Computed values

Within HSE06+D3(BJ)//r2SCAN+rVV10, Mo/1T-PtSe₂ monolayer (single adatom) (remark: the same calculation in r2SCAN+rVV10 missed its lab check on metal adatoms; the adatom is metastable, as it's lower once it enters or rearranges the surface) is found to have an adsorption energy from the free atom (negative if bound) of -2.587 eV.
a single Mn adatom on Au(100) was studied in PBEsol (remark: the same calculation in r2SCAN+rVV10 missed its lab check on metal adatoms), where its adsorption energy from the free atom (negative if bound) equals -3.660 eV.
a single Ti adatom on 3%-biaxially-tensile-strained graphene was studied in r2SCAN+rVV10 (remark: this method missed its lab check on metal adatoms), where its adsorption energy from the free atom (negative if bound) equals -1.805 eV.
a lone Mo atom adsorbed on Pt(111) with both in-plane lattice constants expanded by 3% was studied in r2SCAN+rVV10 (remark: this method missed its lab check on metal adatoms; the slab's magnetism may be an artefact), where its adsorption energy from the free atom (negative if bound) equals -5.088 eV.
a lone Co atom adsorbed on Ni(111) with both in-plane lattice constants expanded by 1.5% was studied in RPBE (remark: the same calculation in r2SCAN+rVV10 missed its lab check on metal adatoms), where its adsorption energy from the free atom (negative if bound) equals -3.126 eV.
Within r2SCAN+rVV10, F/1T-ZrS₂ monolayer (single adatom) (remark: not checked against measurements; may depend on the cell and k-mesh) is found to have an adsorption energy from the free atom (negative if bound) of -2.520 eV.
Within r2SCAN+rVV10, a single Sb adatom on the bare Ti termination of TiN(111) (remark: not checked against measurements; the slab's magnetism may be an artefact) is found to have an adsorption energy from the free atom (negative if bound) of -4.831 eV.
Within r2SCAN+rVV10, a single N adatom on Ir(100) (remark: not checked against measurements) is found to have an adsorption energy from the free atom (negative if bound) of -5.081 eV.
a bismuth adatom on aluminum (110) was studied in r2SCAN+rVV10 (remark: this method missed its lab check on metal adatoms), where its adsorption energy from the free atom (negative if bound) equals -3.326 eV.
one Pt atom adsorbed on clean p(2×2)-reconstructed Ge(100) with asymmetric dimers was studied in HSE06+D3(BJ)//r2SCAN+rVV10 (remark: the same calculation in r2SCAN+rVV10 missed its lab check on metal adatoms; the adatom is metastable, as it's lower once it enters or rearranges the surface), where its adsorption energy from the free atom (negative if bound) equals -4.709 eV.
an isolated Co adatom on Cu(111) with 25% Ni in the top layer was studied in RPBE (remark: the same calculation in r2SCAN+rVV10 missed its lab check on metal adatoms; the added element's arrangement is assumed), where its adsorption energy from the free atom (negative if bound) equals -2.625 eV.
Within RPBE, one C adatom on bare c-TaN(100) (distorted) (remark: not checked against measurements; the adatom is metastable, as it's lower once it enters or rearranges the surface; a soft, vacancy-free slab, unlike the real crystal) is found to have an adsorption energy from the free atom (negative if bound) of -6.931 eV.
a silicon adatom on niobium (100) was studied in RPBE (remark: not checked against measurements), where its adsorption energy from the free atom (negative if bound) equals -6.157 eV.
an oxygen adatom on zirconium (0001) was studied in r2SCAN+rVV10 (remark: not checked against measurements; the slab's magnetism may be an artefact), where its adsorption energy from the free atom (negative if bound) equals -9.037 eV.
Within RPBE, a gold adatom on tantalum (100) (remark: the same calculation in r2SCAN+rVV10 missed its lab check on metal adatoms) is found to have an adsorption energy from the free atom (negative if bound) of -3.686 eV.
Within rev-vdW-DF2, a single Pb adatom on Si(111), with one Cl on each top Si atom (remark: the same calculation in r2SCAN+rVV10 missed its lab check on metal adatoms) is found to have an adsorption energy from the free atom (negative if bound) of -1.133 eV.
Within r2SCAN+rVV10, a single V adatom on bare α-quartz SiO2(0001), closed by siloxane bridges (remark: this method missed its lab check on metal adatoms) is found to have an adsorption energy from the free atom (negative if bound) of -0.377 eV.
a single Sn adatom on clean RuAl(110) was studied in rev-vdW-DF2 (remark: the same calculation in r2SCAN+rVV10 missed its lab check on metal adatoms), where its adsorption energy from the free atom (negative if bound) equals -4.464 eV.
Within RPBE, a single Au adatom on bare NiAl(110) (remark: the same calculation in r2SCAN+rVV10 missed its lab check on metal adatoms) is found to have an adsorption energy from the free atom (negative if bound) of -2.603 eV.
an isolated S adatom on the clean (001) surface of tetragonal β-Mo₂N-type W₂N was studied in r2SCAN+rVV10 (remark: not checked against measurements; the slab's magnetism may be an artefact; the surface is metastable, as it has a lower form), where its adsorption energy from the free atom (negative if bound) equals -6.223 eV.
Within PBEsol, a zirconium adatom on tungsten (211) (remark: the same calculation in r2SCAN+rVV10 missed its lab check on metal adatoms) is found to have an adsorption energy from the free atom (negative if bound) of -7.711 eV.
Within RPBE, one Ge atom adsorbed on bare NiSi(010) (Pnma, b < a and b < c) (remark: not checked against measurements; probably depends on the cell's size; the thin slab distorts; the surface is metastable, as it has a lower form) is found to have an adsorption energy from the free atom (negative if bound) of -4.070 eV.
Within PBEsol, a single B adatom on monolayer 1T-HfS2 (remark: not checked against measurements) is found to have an adsorption energy from the free atom (negative if bound) of -4.321 eV.
Within RPBE, a fluorine adatom on molybdenum (100) (remark: not checked against measurements) is found to have an adsorption energy from the free atom (negative if bound) of -5.142 eV.
a lone Au atom adsorbed on Ti(0001) with both in-plane lattice constants expanded by 1.5% was studied in PBEsol (remark: the same calculation in r2SCAN+rVV10 missed its lab check on metal adatoms), where its adsorption energy from the free atom (negative if bound) equals -4.688 eV.
F/1T-SnS₂ monolayer (single adatom) was studied in PBEsol (remark: not checked against measurements), where its adsorption energy from the free atom (negative if bound) equals -2.042 eV.
Within PBEsol, a boron adatom on rhodium (100) (remark: not checked against measurements) is found to have an adsorption energy from the free atom (negative if bound) of -8.037 eV.
a single O adatom on clean InAs(110) was studied in HSE06+D3(BJ)//r2SCAN+rVV10 (remark: not checked against measurements), where its adsorption energy from the free atom (negative if bound) equals -3.844 eV.
a platinum adatom on zinc (0001) was studied in PBEsol (remark: the same calculation in r2SCAN+rVV10 missed its lab check on metal adatoms; the adatom is metastable, as it's lower once it enters or rearranges the surface), where its adsorption energy from the free atom (negative if bound) equals -5.029 eV.
Au₁ on 1.5% biaxially strained (tensile) monolayer MoS₂ was studied in PBEsol (remark: the same calculation in r2SCAN+rVV10 missed its lab check on metal adatoms), where its adsorption energy from the free atom (negative if bound) equals -1.034 eV.
a Co self-adatom on Co(0001) with 25 at.% Sb in the outermost layer was studied in r2SCAN+rVV10 (remark: this method missed its lab check on metal adatoms; the adatom is metastable, as it's lower once it enters or rearranges the surface; the added element's arrangement is assumed), where its adsorption energy from the free atom (negative if bound) equals -3.368 eV.
Within RPBE, a tin adatom on magnesium (0001) (remark: the same calculation in r2SCAN+rVV10 missed its lab check on metal adatoms) is found to have an adsorption energy from the free atom (negative if bound) of -2.524 eV.